Calculated properties

[DFT (PBEsol)] monoclinic ordered Mg0.5Cd0.5Te (Cm, no. 8): formation energy = -0.60 eV/atom
[r2SCAN meta-GGA] TaV2W3 (P4/mmm): formation energy = -0.06 eV/atom
[r2SCAN meta-GGA] monoclinic Gd3YSc4O12 (Pm, no. 6): formation energy = -3.82 eV/atom
[DFT-LDA] Ag2ZnSiS4 (Pmn21) (remark: doubtful: it includes the strain energy of another functional's geometry): formation energy = -0.53 eV/atom
[r2SCAN meta-GGA] cubic Sr2SnBiO6 (Fm-3m, no. 225): formation energy = -2.16 eV/atom
[r2SCAN meta-GGA] cubic ordered Cu2Zn0.5Cd0.5O4 (F-43m, no. 216): formation energy = -0.86 eV/atom
[GAM] RuPdAs (F-43m) (remark: doubtful: it includes the strain energy of another functional's geometry): formation energy = -0.03 eV/atom
[r2SCAN+D3(BJ)] monoclinic ordered SnSTe0.25Se0.75 (Pm, no. 6): formation energy = -0.45 eV/atom
[r2SCAN meta-GGA] trigonal Si6Ge5C (P31m, no. 157): formation energy = 0.09 eV/atom
[r2SCAN+D3(BJ)-ATM+SOC] tetragonal IrAu8 (I4/mmm, no. 139): formation energy = 0.15 eV/atom
[HSE06+D3(BJ)] Sn2ZnO3 (Pmn21), sheet, 1 layer (remark: doubtful: it includes the strain energy of another functional's geometry): formation energy = -1.12 eV/atom
[DFT (PBEsol)] rhombohedral SrHfP2 (R3m, no. 160): formation energy = -1.16 eV/atom
[PET-MAD-S 1.6 (machine-learned potential)] tetragonal Ta8BP3 (P422, no. 89): formation energy = -0.68 eV/atom
[PET-OMat-S (machine-learned potential)] monoclinic MgLi2SiSe2S2 (C2, no. 5): formation energy = -1.07 eV/atom
[SCAN] tetragonal ordered BaPbHf1.5Zr0.5O6 (P-4m2, no. 115) (remark: doubtful: it includes the strain energy of another functional's geometry): formation energy = -3.27 eV/atom
[r2SCAN meta-GGA] CaY4Pt5 (P4/mmm): formation energy = -1.24 eV/atom